Calculations on the C-Ta pair (C_O–Ta_Hf) in monoclinic HfO2 (charge +2, spin 1/2, on the O site with 3 Hf at a mean 2.08 Å, about C1 symmetry, nucleus: O with 1 C at 1.44 Å, 1 Ta at 2.19 Å and 2 Hf at 2.22 to 2.23 Å, 1.44 Å from the atom with the most spin) with HSE yield a principal component of A(¹⁷O) with the smallest absolute value of 0.68 MHz, a principal component of A(¹⁷O) with the second-largest magnitude of 2.95 MHz, a ¹⁷O A-tensor eigenvalue of largest magnitude of -34.0 MHz and a core correction A1c to the ¹⁷O Fermi-contact hyperfine coupling of 8.67 MHz. Calculations on the Ga-Zr pair (Ga_Al–Zr_Al) in sapphire (Al2O3) (charge 0, spin 1/2, about C1 symmetry, nucleus: O with 2 Al at 1.82 to 1.86 Å, 1 Ga at 2.07 Å and 1 Zr at 2.19 Å, 2.19 Å from the atom with the most spin) with HSE (remark: this charge is never the stable one) yield a principal component of A(¹⁷O) with the smallest absolute value of -3.57 MHz, a principal component of A(¹⁷O) with the second-largest magnitude of -3.90 MHz, a ¹⁷O A-tensor eigenvalue of largest magnitude of -14.9 MHz and a core correction A1c to the ¹⁷O Fermi-contact hyperfine coupling of 1.81 MHz.